Simulation summary

A free-standing 2D crystal of ordered In0.5Ga0.5Te was studied in WC (remark: doubtful), where its hole conductivity effective mass (directional harmonic mean) equals 0.236 m_0.
tetragonal AlGaScN3 (I4mm) (keeping the ScInAlN3 lattice) was studied in DFT (PBE), where its hole conductivity effective mass (directional harmonic mean) equals 0.285 m_0.